{"formula": "ZnBeSe2", "sg": "I-42d", "case": "point defect V_Zn, Δμ at the growth limit of lowest defect ΔHf", "xc": "r2SCAN with HSE06 band edges", "formation energy with Fermi level in mid gap [eV]": 0.21}
{"formula": "Dion–Jacobson CsBa2Ta3O10", "case": "point defect Dy_Ba, Δμ at the growth limit of lowest defect ΔHf", "xc": "r2SCAN with HSE06 band edges", "formation energy with Fermi level in mid gap [eV]": -1.41}
{"formula": "VO(PO4)", "sg": "P4/n", "case": "point defect Ti_V, Δμ at the growth limit of lowest defect ΔHf", "xc": "r2SCAN+rVV10 with HSE06 band edges", "remark": "further charges may be stable", "formation energy with Fermi level in mid gap [eV]": 1.42}
{"formula": "Ag2BeSnSe4", "sg": "I-42m", "case": "Ag vacancy, in the growth that favours it most", "xc": "r2SCAN+rVV10 with HSE06 band edges", "formation energy with Fermi level in mid gap [eV]": 0.28}